{"formula": "AlN(0001) with 0.75 F per top-layer Al atom", "case": "surface Al atom (bonded to 3 N and F; 1.8 Å below the adsorbate-free surface's top heavy atom) beside intact adsorbed HNMe2, coverage 1.00 × 10¹⁴ cm⁻²", "xc": "HSE06 ΔSCF on r2SCAN+rVV10 geometries", "remark": "its lab check passed, but had no case like this; the slab has an unscreened polarization field; the slab's own field lowers the top's lines by roughly 0.55 eV against the substrate's; its calibration, in a metal, may not carry over; a bond of the surface opens", "core-level Al 2p3/2 binding energy (from the vacuum level of the adsorbate-free surface, calibrated to one measured line) [eV]": 80.91}